Calculated properties

tetragonal (P42/nmc) HfO2 with La on 6.25% of the cation sites and H on 3.12% of the anion sites, stress-free, one quasi-random Hf30La2O62H2 cell by r2SCAN+rVV10 (remark: the tetragonal cell is distorted, and is tetragonal only on average) -> effective number of nearest neighbors of H 2.4, mean bond length around H 2.074 Å
the reaction CHC* → C2* + H* on Si-terminated NbSi2(10-12) precovered with 11.7 Si per nm², 1.53 nm² cell by optB88-vdW//rev-vdW-DF2 (remark: the same calculation in rev-vdW-DF2 missed its lab check on clean surfaces' barriers; the surface itself rearranges; the layer has a lower arrangement that the search missed; the barrier may be too high, as the path starts above the reactants' lowest state; a lower path, on which other bonds change too, may exist) -> activation barrier relative to the adsorbed reactant 2.06 eV
reaction Co(Me-amd)2* → Co(CH3NC(CH3)NCH2)(Me-amd)* + H* on Co/Si-terminated CoSi(100) precovered with 6.4 Cl per nm², 1.56 nm² cell, Me-amd: N,N'-dimethylacetamidinate by r2SCAN+rVV10//rev-vdW-DF2 (remark: the same calculation in rev-vdW-DF2 missed its lab check on clean surfaces' barriers; the barrier may be far too high, as the path may not begin at the reactant's lowest pose; the surface itself rearranges; the layer rearranges into a higher form than its reference, and a lower one may exist; the barrier may be too low, as DFT didn't follow the whole path; the slab's lower magnetic state isn't used; may be bound too weakly, as this method favours another spin) -> transition-state energy relative to the gas-phase reactant -1.92 eV
a-InGaZnO (In:Ga:Zn = 1:4:1), Ga atom (bonded to 4 O at 1.80 to 1.87 Å), melt-quench model no. 7, without defects by HSE06 on r2SCAN geometries (remark: such values missed their lab check; a learned potential made the glass) -> NQCC C_Q for Ga-71 -18.9 MHz
wurtzite gallium nitride (P63mc), interstitial iridium atom, Q = +2, S = 1/2, point group ~Cs by HSE06 hybrid DFT (remark: this charge is never the stable one) -> combined contribution of all gallium atoms to the net spin magnetisation 0.03 electrons, combined contribution of all iridium atoms to the net spin magnetisation 0.52 electrons, combined contribution of all nitrogen atoms to the net spin magnetisation 0.45 electrons
Br-doped 2H-WSe2 (P63/mmc, 6.25% of Se sites substituted, 2.0×10²¹ cm⁻³), neutral dopants periodically arranged in the layered bulk, cell fixed to the undoped r2SCAN+rVV10 one, spin-orbit interaction omitted by HSE06 on r2SCAN+rVV10 geometries (remark: this method missed its lab check; the band is ill-defined at some k-points; the mass is rough, as the band is strongly mixed; the sampled k-points may miss some valleys) -> optical effective mass of the conduction electrons 0.683 m_e, intraband plasma frequency 2.02 eV
beta-silicon nitride (P63/m), interstitial iridium atom, charge +1, spin 1, about S6 symmetry, nucleus: N with 3 Si at 1.73 to 1.74 Å, 3.29 Å from the atom with the most spin, mean of 6 alike by DD-PBE0 on HSE06 geometries -> isotropic ¹⁴N hfcc -0.40 MHz, nitrogen-14 anisotropic hyperfine parameter (A∥ − a)/2 0.10 MHz, C_Q(¹⁴N) -2.41 MHz, net unpaired spin inside the atomic Voronoi polyhedron -0.003 electrons
gaseous VCl3(NEt2), name: trichloro(diethylamido)vanadium by binary-encounter-Bethe (BEB) theory on G0W0 levels//ωB97X-D3(BJ) (remark: not checked against measurements) -> Maxwellian EII rate coefficient at kT_e = 2 eV 5.3e-16 m³/s, Maxwellian EII rate coefficient at kT_e = 3 eV 4.9e-15 m³/s, Maxwellian EII rate coefficient at kT_e = 5 eV 3.5e-14 m³/s, Maxwellian EII rate coefficient at kT_e = 10 eV 1.9e-13 m³/s
the reaction HCOOH* → CHOH* + O* on Mo(321) precovered with 2.7 CH2CHCH2 per nm², 1.11 nm² cell by RPBE//rev-vdW-DF2 (remark: not checked against measurements) -> surface reaction energy ΔE, each adsorbate in its own cell -0.93 eV
hydroxylated monoclinic HfO2(-111), with 2.3 terminal OH and 2.3 bridging OH per nm², after adding 3.1 HF per nm², one impact of a neutral 25 eV Ar atom, incident along the normal, aimed at a point 0.1 Å from the highest Hf atom, on a line that passes 0.69 Å from F 0.3 Å above the top and 0.10 Å from Hf 1.6 Å below the top, slab at 0 K by r2SCAN+rVV10 on r2SCAN geometries (remark: not checked against measurements; one trajectory, not a mean) -> total-energy difference, final state (relaxed slab, departed species at rest) minus initial state (undisturbed slab, free projectile) 3.62 eV
a-In-Ga-O (cation ratio In:Ga = 1:2), O atom (neighbours Ga at 1.94 Å (which has 5 O), In at 2.20 Å (6 O), In at 2.22 Å (5 O), In at 2.46 Å (5 O); 1.55 Å from the defect) at an O vacancy (charge 0; the missing O was bonded to 2 In and 1 Ga; nearest metals Ga at 1.6 Å, In at 1.7 Å, In at 2.7 Å, In at 2.9 Å and Ga at 3.4 Å) by r2SCAN meta-GGA (remark: such values missed their lab check; a learned potential made the glass) -> ¹⁷O C_Q -2.11 MHz, EFG asymmetry parameter η 0.20
amorphous In-Ga oxide (In:Ga = 2:1), In atom (with a share of the trapped electrons; neighbours O at 2.10, 2.18 and 2.40 Å; H at 2.11 Å; nearest metal In at 2.82 Å; 1.4 Å from the defect) at an O vacancy with one H 2.6 Å away (charge -1; as H on metal; the missing O was bonded to 2 In and 1 Ga; the metals nearest to the vacant site are In at 1.4 Å, In at 1.9 Å, Ga at 2.2 Å, In at 3.4 Å and In at 3.4 Å) by LAK ΔSCF on r2SCAN geometries (remark: not checked against measurements; a learned potential made the glass; metals trap two of the electrons, and in HSE06 such forms are almost never as stable as charge +1; without the cell's charged background, about 0.2 eV higher per unit of positive charge) -> ΔE_B(In 3d) with respect to the pristine-film In average -0.18 eV
reaction cyclo[CCHCHCHCH]* → cyclo[CCCHCHCH]* + H* on Si/Ti-terminated C54-TiSi2(131) (axes a < b < c) by optB88-vdW//rev-vdW-DF2 (remark: not checked against measurements) -> surface reaction energy ΔE, each adsorbate in its own cell 0.09 eV
HfSiO4 (I41/amd), La on Hf's site next to Si on Hf's site, charge -2, spin 1/2, about C1 symmetry, nucleus: O with 1 Si at 1.60 Å and 1 Hf at 2.10 Å, 2.6 Å from the atom with the most spin by r2SCAN on HSE06 geometries (remark: in a test radical the isotropic part was over 25% off the all-electron value) -> isotropic hyperfine parameter a for ¹⁷O -62.1 MHz, axial component of the ¹⁷O hyperfine tensor, (A∥ − A_iso)/2 -4.68 MHz
second intermediate in the aqueous cleavage of the Si-N bond of Si(NH2)F2-NHSiH3 (a cluster model of silicon nitride) by two HF, 3 further explicit waters, etchant at 1 mol/L, its parts already together, associative path; at this point: adduct by B3LYP-D4/C-PCM -> distance between the central Si and the leaving N 1.814 Å
(101) surface of α-cristobalite SiO2 with 4.9 Q³ silanols per nm², reaction O-BH2* + NH3 → O-BH(NH2)* + H2 (co-reactant's ligand exchange; following O-H* + BH3 → O-BH2* + H2; the grafted B is bonded to one O of the surface), 1.63 nm² supercell by transition-state theory on rev-vdW-DF2//r2SCAN+rVV10 (remark: r2SCAN+rVV10 missed its lab check on barriers) -> log10 of the gas-surface reaction rate per available site (s⁻¹) at a reactant partial pressure of 1 Torr and 300 °C 2.9, log10 of the gas-surface reaction rate per available site (s⁻¹) at a reactant partial pressure of 1 Torr and 400 °C 2.5, log10 of the rate constant (s⁻¹) for reaction from the adsorbed state at 100 °C 0.9, log10 of the rate constant (s⁻¹) for reaction from the adsorbed state at 200 °C 3.3, log10 of the rate constant (s⁻¹) for reaction from the adsorbed state at 300 °C 4.8, log10 of the rate constant (s⁻¹) for reaction from the adsorbed state at 400 °C 5.9
a-Ga-Zn-O (cation ratio Ga:Zn = 1:2), Ga atom (bonded to 4 O; 2.39 Å from the defect) at interstitial H (charge -1; as a hydroxyl; nearest metals Ga at 2.4 Å, Ga at 2.5 Å, Zn at 2.8 Å, Ga at 2.8 Å and Zn at 3.3 Å) by LAK on r2SCAN geometries (remark: such values missed their lab check; a learned potential made the glass; it may ionize in a larger cell; metals trap two of the electrons, and in HSE06 such forms are almost never as stable as charge +1; includes a lasting rearrangement of the glass) -> NQCC C_Q for Ga-71 -12.6 MHz
a-In-Ga-O (cation ratio In:Ga = 1:1), O atom (neighbours Ga at 1.86 Å (which has 4 O), In at 2.09 Å (5 O), In at 2.12 Å (6 O)), pristine structure from quench run 8, 1 eV line broadening, absolute energy scale set by the measured peak of ZnO by r2SCAN with a full core hole (remark: not checked against measurements; a learned potential made the glass) -> peak absorption cross section at the oxygen K edge (1st peak out of 4) 1.03 Mb, O K-edge XANES peak height (absolute cross section, 2nd of 4 peaks) 0.96 Mb, O K-edge XANES peak cross-section (peak 3 of 4) 0.52 Mb, maximum cross-section of the 4th of 4 peaks in the O K-edge absorption spectrum 0.35 Mb
2H-tungsten diselenide, chlorine substitutional on selenium, 2H polytype, at the measured lattice, charge +1, C3v symmetry, local vibrational mode: the only one by r2SCAN meta-GGA (remark: may lie within the host's longitudinal optical band) -> harmonic frequency ω 317 cm-1
a-InGaZnO (In:Ga:Zn = 1:1:2), O atom (bonded to 2 In and 2 Zn; 2.58 Å from the defect) at an O vacancy with one H 2.1 Å away (charge -1; as H on metal; the missing O was bonded to 2 Ga and 1 Zn; the metals nearest to the vacant site are Ga at 1.4 Å, Ga at 1.4 Å, Zn at 2.1 Å, In at 3.1 Å and Zn at 3.1 Å) by LAK on r2SCAN geometries (remark: such values missed their lab check; a learned potential made the glass; metals trap two of the electrons, and in HSE06 such forms are almost never as stable as charge +1) -> ¹⁷O C_Q 1.56 MHz
interstitial Ni in amorphous Y2O3, charge state -1, averaged over the lowest-energy site in each cell by r2SCAN meta-GGA (remark: this method missed its lab check; a learned potential made the glass; charge or spin leaves the guest in some cells) -> separation of the nickel atom from its closest neighbor 1.87 Å
amorphous La2Si2O7 network, reaction La-O + NH3 → La-NH2 + H-O of one molecule with one La-O bond, for one 2.43 Å La–O linkage taken as typical, its attacked La having 8 bonds to O and its outgoing O having 1 to Si and 2 to La, at 108° and 157° to the linkage by transition-state theory on r2SCAN+rVV10 (remark: not checked against measurements; a learned potential made the glass; other bonds change too; may be several orders of magnitude too high; the search is unsure in glasses with a metal; includes a lasting rearrangement of the glass; a higher saddle may lie on the way; no tunnelling or back reaction) -> base-10 logarithm of the per-bond reaction rate in s⁻¹ under equilibrium with the gas phase (p = 1 bar, T = 25 °C) -16.6
the aqueous equilibrium [Ag(C2H3O2)(H2O)2] + C2H3O2⁻ ⇌ [Ag(C2H3O2)2]⁻ + 2 H2O, ligand, in any protonation state: acetate by r2SCAN-D4/SMD//B3LYP-D4 with no outer waters (remark: the same calculation in ωB97M-V/SMD missed its lab check; the method's mean absolute error on like measurements is 10.1 log units) -> log₁₀ K_bind (25 °C) 6.5
Ag-for-Ru substitution in amorphous Ru72B28, mean value over the sites sampled by r2SCAN meta-GGA (remark: not checked against measurements; a learned potential made the glass; some hops differ from the host atom's; sites were chosen for an easy hop of the host's atom) -> E_b(solute–V_Ru), neighbouring pair, positive for attraction 0.42 eV
H-passivated diamond(110), reaction NH2(g) + H* → NH3(g) (abstraction by a radical) at a surface C atom, 1.07 nm² surface cell by r2SCAN+rVV10 -> Bader charge of the reacting C atom at the transition state -0.09 e, Bader charge of the reacting H atom at the transition state 0.20 e, Bader charge of the reacting N atom at the transition state -0.88 e
4H-SiC(0001) with an overlayer of Al2O3, O atom (bonded to 4 Al at 1.78 to 2.13 Å; 3.4 Å from the defect's centre; 5.1 Å into the amorphous Al2O3 from the interface at the C face (000-1) of 4H-SiC) at an O vacancy (charge +2; 5.3 Å into the amorphous Al2O3 from the interface at the C face (000-1) of 4H-SiC) in a stack by PBEsol ΔSCF on HSE06 geometries (remark: atoms' shifts narrowly missed their lab check; one small model of the interface; includes a wider rearrangement of the stack) -> O 1s binding energy shift with respect to the same atom without the defect 0.90 eV, initial-state term of ΔE_B(O 1s) relative to the same atom in the defect-free model 0.91 eV, O 1s chemical shift due to final-state effects, relative to the same atom in the defect-free system -0.01 eV
O_i near the a-HfO2/a-InGaZn4O7 interface, within amorphous InGaZn4O7, 4.0 Å off interface 2, attached to 1 O in charge state q = +2, to 4 Zn in charge state q = -2 by HSE06 hybrid DFT (remark: one site in one model; a metastable level; the glass itself may hold the carrier; this method missed its lab check; includes rebonding) -> mass-weighted atomic displacement on charge capture or emission, ΔQ (0/-1) 8.9 amu^½ Å
cubic gallium phosphide, missing phosphorus atom, charge -3, atom: P with 4 Ga at 2.32 to 2.42 Å, 3.9 Å from the defect by PBEsol ΔSCF on r2SCAN geometries (remark: such values missed their lab check, which had only other elements; metastable, as the same atoms form a lower defect; one k-point can split like atoms by about 0.3 eV) -> P 2p core-electron binding energy shift (ΔCEBE) relative to the pristine lattice -1.05 eV
V_O filled by one H in amorphous In-Ge-O, In:Ge = 5:1, charge -1, H coordinated by Ge at 1.65 Å and In at 2.01 Å, nearest-neighbour O of H at 2.34 Å by r2SCAN meta-GGA (remark: a learned potential made the glass; this method's wavenumbers just missed their lab check) -> ω_max of H (harmonic) 1652 cm-1, Bader charge on H -0.44 e
the reaction Al(N(CH3)2)3* → Al(N(CH3)2)2* + N(CH3)2* on Al/Ni-terminated NiAl(110) precovered with 3.0 (EtCp) per nm², 1.64 nm² cell by r2SCAN+rVV10//rev-vdW-DF2 (remark: the same calculation in rev-vdW-DF2 missed its lab check on clean surfaces' barriers; it may split as it lands; the layer rearranges into a higher form than its reference, and a lower one may exist) -> activation barrier relative to the adsorbed reactant 1.91 eV
Ru (P63/mmc), ordered alloy with Al on 1 of 16 Ru sites, neutral Ru15Al cell of symmetry P-6m2, in tension along [0001], other stresses relaxed by r2SCAN meta-GGA (remark: run without spin, though a magnetic state lies lower at the highest stress) -> transverse strain perpendicular to the loading direction and to [2-1-10] at 15% tensile strain -2.9 %, transverse strain perpendicular to the loading direction and to [2-1-10] at 17.5% tensile strain -3.3 %
substitutional Cu on Ta sites at the (10-12) twin boundary of WC-type TaN, most compressed Ta substitutional site, solute coverage 1/0.69 nm⁻² by r2SCAN meta-GGA (remark: not checked against measurements) -> E_seg vs. substitutional solute in bulk TaN (E_seg < 0: segregation favored) -0.11 eV